DFT results

| compound | space group | system | functional | remark | specific surface energy [J/m²] |
|---|---|---|---|---|---|
| HfTi2Ga2 | P4/mbm | (100) surface, 14.4 Å film | r²SCAN+SOC | - | 2.21 |
| Cu2Zn3 | Fdd2, #43 | (100) facet, film thickness 4.3 Å | DFT-PBEsol | - | 1.10 |
| Ti2Pt2InBi | I-42d, #122 | (110) facet, film thickness 8.8 Å | DFT-r2SCAN | - | 1.56 |
| LiCdPSe4 | I-4, #82 | (100) facet, film thickness 9.3 Å | r²SCAN+D3(BJ) | - | 0.38 |
| HfTi2C | Cmmm, #65 | (100) facet, film thickness 11.4 Å | mBEEF | doubtful: it includes the strain energy of another functional's geometry | 1.84 |
| TaMo | P4mm, #99 | (110) facet, film thickness 9.0 Å | SG4 | doubtful: it includes the strain energy of another functional's geometry | 3.04 |
| ordered Ga0.5Al0.5As | P-3m1, #164 | (11-20) facet, film thickness 11.2 Å | DFT-HSE06 | doubtful: it includes the strain energy of another functional's geometry | 0.34 |
| La2TaN3O | Immm, #71 | (100) facet, film thickness 7.9 Å | HISS | doubtful: it includes the strain energy of another functional's geometry | 1.32 |